Calculated properties

Calculations on MoHfS<sub>5</sub> in I4mm with GGA-PBE yield a density of states within about 0.2 eV of the Fermi level of 0.549 states/eV per atom.
Calculations on W<sub>3</sub>Ta in Pm-3n with GGA-PBEsol yield a density of states within about 0.2 eV of the Fermi level of 0.661 states/eV per atom.
With GGA-PBE, we obtain for tetragonal WSi<sub>2</sub> ((001) plane strained biaxially by -3.6%) a density of states within about 0.2 eV of the Fermi level of 0.128 states/eV per atom, an energy relative to the unstrained cell of 60.93 meV/atom and a mean in-plane stress, positive in tension of -20.91 GPa.
With AM05, we obtain for MoTiN<sub>2</sub> in P-3m1 ((0001) plane strained biaxially by +0.5%) (remark: doubtful) a density of states within about 0.2 eV of the Fermi level of 0.295 states/eV per atom.
Calculations on Ru<sub>2</sub>WHf in Pmmm with WC yield a density of states within about 0.2 eV of the Fermi level of 1.020 states/eV per atom and a mean Fermi velocity of 3.728 10⁵ m/s.
With DFT-LDA, we obtain for Co3Sn3Si in Cm (-1% biaxial strain in the (001) plane) a density of states within about 0.2 eV of the Fermi level of 0.586 states/eV per atom, an energy relative to the unstrained cell of 1.651 meV/atom and a mean in-plane stress, positive in tension of -1.694 GPa.
Calculations on Mo<sub>2</sub>Ni in P-3m1 with GGA-PBE yield a density of states within about 0.2 eV of the Fermi level of 1.072 states/eV per atom.
With r²SCAN+rVV10, we obtain for VBiSe<sub>4</sub> in Cm (pressurized to 0.5 GPa) a density of states within about 0.2 eV of the Fermi level of 0.490 states/eV per atom, a spin polarisation near the Fermi level of 7.38 % and a largest spin moment on one atom of 1.050 μB.